Calculated properties

r²SCAN predicts that an O vacancy decorated with NH near the interface of amorphous HfO2 on amorphous In3GaZn2O8 (in the amorphous In3GaZn2O8, 0.5 Å away from interface 1) (remark: one site in one model; shallow levels aren't counted; the passivant doesn't stay bonded at the defect; includes a wider rearrangement of the stack) has a stable charge with the Fermi level at the VBM of amorphous In3GaZn2O8 of 4 e and a stable charge with the Fermi level at the CBM of amorphous In3GaZn2O8 of 0.00 e.